r2SCAN+SOC predicts that the (001) face of orthorhombic Ir2Si (space group Pnma) (7.6 Å film) has a surface energy per unit area of 2.11 J/m2.